Simulation summary

Task: estimate the r2SCAN result for Ga2GeN4Zn [Pmn2_1, orthorhombic] (temperature: 300, grain: 20).
Answer: highest principal lattice thermal conductivity (LTC) at 300 K from an r2SCAN phonon BTE calculation 94.22 W/m-K, directionally averaged lattice thermal conductivity κ_l at 300 K for a monoisotopic composition (Peierls–Boltzmann equation, r2SCAN) 99.55 W/m-K, four-phonon scattering fraction for heat-carrying modes at 300 K from the Boltzmann transport equation with r2SCAN 3.7 %, Λ at κ_cum/κ_L = 0.5 (r2SCAN phonon BTE, 300 K) 601.5 nm, aa component of the lattice thermal conductivity tensor at 300 K (BTE with r2SCAN force constants) 88.86 W/m-K and b-axis lattice thermal conductivity at 300 K from the Boltzmann transport equation with r2SCAN 90.56 W/m-K